DFT results

BEEF-vdW on rescaled rev-vdW-DF2 geometries run on Zn in place of one Mo atom 3.0 Å below the Mo(100) surface (remark: the same calculation in rev-vdW-DF2 missed its lab check on pure metals) finished: substitution energy (Zn taken from solid Zn, Mo returned to solid Mo) = 0.45 eV, segregation energy (from the like site 4.6 Å deep, negative if this site is favored) = -0.43 eV
optB88-vdW//r2SCAN+rVV10 run on a-Al2O3 slab with 7.2 surface OH per nm², reaction O-H* + Si(nPr)Cl3 → O-Si(nPr)Cl2* + HCl (Si(nPr)Cl3 = trichloro(propyl)silane), 1.11 nm² supercell (remark: r2SCAN+rVV10 missed its lab check on barriers; includes a surface proton's move; one patch of a glass that a learned potential made; other bonds change too; the slab has a lower form) finished: activation barrier (from the adsorbed state) = 0.16 eV
HSE06 on r2SCAN geometries run on amorphous InGaZnO4 (cooled at 3 K/ps), O atom (bonded to 3 In at 1.99 to 2.15 Å), defect-free, quenched sample 8 (remark: such values missed their lab check; a learned potential made the glass) finished: quadrupole coupling C_Q of ¹⁷O = 5.01 MHz
ωB97M-V//ωB97X-D3(BJ) run on the gas-phase dissociation AlF(OH)⁺ → AlF⁺ + OH (remark: not checked against measurements) finished: dissociation energy at 0 K = 5.01 eV
DD-PBE0 on HSE06 geometries run on diamond cubic Si (Fd-3m), Co on Si's site, charge 0, spin 1/2, about C3v symmetry, nucleus: Co with 4 Si at 2.31 to 2.33 Å, part of the defect and with the most spin (remark: not checked against measurements; not fully relaxed; may be spin-contaminated) finished: quadrupole coupling eQVzz/h of ⁵⁹Co = -66.2 MHz
harmonic transition-state theory on RPBE//rev-vdW-DF2 run on the reaction Mo(N(CH3)2)* → Mo* + N(CH3)2* on Mo/N-terminated β-Mo2N(001) finished: log10 of the forward rate constant in s⁻¹ (200 °C) = 3.7, log10 of the forward rate constant in s⁻¹ (300 °C) = 5.3, log10 of the forward rate constant in s⁻¹ (400 °C) = 6.4, log10 of the backward rate constant in s⁻¹ (300 °C, per site at unit coverages) = 10.4
HSE06 on r2SCAN+rVV10 geometries run on Ce-doped polar orthorhombic HfO2 (Pca2₁) with Ce on 3.12% of cation sites, zero stress, single Hf31CeO64 SQS, homogeneous polarization switching via the tetragonal phase finished: calculated band gap (at the transition state) = 4.25 eV
r2SCAN-D4//ωB97X-D3(BJ) run on gas-phase ion-pair formation e⁻ + GeMe(OMe)3 → Ge(OMe)3⁺ + CH3⁻ + e⁻ (remark: not checked against measurements) finished: thermochemical threshold energy at 0 K = 10.42 eV
r2SCAN with semicore states run on amorphous Ga-Zn mixed oxide with a molar Ga-to-Zn ratio of 2:1, 24 Zn atoms, undefected host, quenched structure no. 1 (remark: such values missed their lab check; a learned potential made the glass) finished: mean size of the quadrupole coupling C_Q of ⁶⁷Zn (over all) = 22.6 MHz, mean size of the quadrupole coupling C_Q of ⁶⁷Zn (over the 18 bonded to 4 O) = 21.8 MHz, mean size of the quadrupole coupling C_Q of ⁶⁷Zn (over the 4 bonded to 5 O) = 21.2 MHz
HSE06 ΔSCF on r2SCAN geometries run on amorphous Ga2O3, Ga atom (neighbours O at 1.82, 1.84, 1.86 and 1.91 Å; nearest metal Ga at 2.97 Å; 2.85 Å from the defect) at an O vacancy (charge +2; the missing O was bonded to 3 Ga; nearest metals Ga at 2.6 Å, Ga at 2.8 Å, Ga at 2.8 Å, Ga at 3.0 Å and Ga at 3.2 Å) (remark: not checked against measurements; a learned potential made the glass; without the cell's charged background, about 0.2 eV higher per unit of positive charge) finished: core-level Ga 2p binding-energy shift (relative to its element's mean in the defect-free film) = 0.62 eV
rev-vdW-DF2 run on In in place of one Ru atom in the top plane of the Ru(10-10) surface finished: height of In above the clean surface's top atoms = 0.53 Å, displacement of In from the lattice site = 0.53 Å, distance from In to the nearest Ru = 2.82 Å, Bader charge of In = 0.36 e, largest displacement of a host atom = 0.08 Å
BEEF-vdW on rescaled rev-vdW-DF2 geometries run on CoSi2(110) slab with one F atom substituted at the Si site 1.9 Å below its Co/Si-terminated surface (remark: the same calculation in rev-vdW-DF2 missed its lab check on pure metals; metastable, as the impurity lies over 1 eV lower away from the site) finished: substitution energy (F taken from gaseous HF minus ½ H2, Si returned to solid Si) = 3.22 eV, segregation energy (from the like site 3.8 Å deep, negative if this site is favored) = 0.42 eV
ωB97M-V//r2SCAN+rVV10 run on otherwise clean GaN(11-20) surface, reaction C2H5* + H* → C2H6(g) (recombinative desorption) at two bonded surface atoms (Ga-C2H5 and N-H), 1.14 nm² surface cell (remark: not checked against measurements) finished: reaction energy (to the separated products) = 1.02 eV, reaction energy (to the adsorbed products, before desorption) = 0.61 eV, desorption energy of the gaseous product = 0.41 eV
r2SCAN+rVV10//rev-vdW-DF2 run on layer of adsorbed SiF on Si-terminated C49 TiSi2(021) (lattice parameters a < c < b), surface cell area 1.36 nm² (remark: not checked against measurements) finished: mean formation energy per adsorbate (0.7 per nm², against HF(g), SiH4(g) and H2(g)) = -1.87 eV, mean formation energy per adsorbate (2.2 per nm², against HF(g), SiH4(g) and H2(g)) = -1.79 eV, mean formation energy per adsorbate (3.7 per nm², against HF(g), SiH4(g) and H2(g)) = -1.62 eV, mean formation energy per adsorbate (11.1 per nm², against HF(g), SiH4(g) and H2(g)) = -1.31 eV
r2SCAN meta-GGA run on polar orthorhombic (Pca21) HfO2 with La on 6.25% of the cation sites and Nb on 6.25% of the cation sites, zero stress, single Hf28La2Nb2O64 SQS, homogeneous polarization switching via the tetragonal phase (remark: not checked against measurements; the tetragonal structure is distorted) finished: switching barrier = 51.8 meV per formula unit, energy of the reversed state relative to the start, with the dopants left in place = -5.5 meV per formula unit, spontaneous polarization (half the charge switched along c) = 49.9 μC/cm²
RPBE//rev-vdW-DF2 run on reaction RhO(Cp)* → Rh(Cp)* + O* on Rh(111) finished: activation barrier from the adsorbed reactant = 0.10 eV